Simulation summary

DD-PBE0 on HSE06 geometries run on bixbyite diindium trioxide in Ia-3, no. 206, Ga_{In}, charge +1, spin 1/2, on the In site with 6 O at a mean 2.18 Å, about C1 symmetry, nucleus: In with 6 O at 2.12 to 2.23 Å, 2.23 Å from the atom with the most spin (remark: the isotropic part lacks core polarization) finished: isotropic ¹¹⁵In hyperfine coupling a = -170 MHz, axial ¹¹⁵In hyperfine coupling b (A∥ = a + 2b) = -4.53 MHz